First-principles data

| crystal | system | theory | remark | N 1s core ionization energy (relative to the vacuum level of the surface with no adsorbate, calibrated using one experimental peak) [eV] | N 1s relative binding energy (substrate line set to zero) [eV] |
|---|---|---|---|---|---|
| β-Si3N4(0001) with 6.0 F and 6.0 NH per nm² | N atom (in C2H6N; bonded to 2 C, and to Si of the surface) of reacted Zr(NMe2)4 (split into C6H18FN3Zr (with F from the slab, with no bond to the surface) and C2H6N (on Si)), coverage 0.67 per nm² | HSE06 ΔSCF on r2SCAN+rVV10 geometries | its lab check passed, but had no case like this; other products may be lower | 403.83 | 1.04 |